Within PBEsol, Li₂HCl in P4/mmm is found to have a VRH shear modulus G of 26.97 GPa, a Young's modulus (Voigt–Reuss–Hill average) of 64.16 GPa, a maximum zone-centre vibrational frequency of the computational cell of 642.5 cm-1, a VRH Poisson's ratio of 0.189, a speed of sound (longitudinal, polycrystalline) of 6.700 km/s and a S-wave velocity of the polycrystalline material of 4.148 km/s.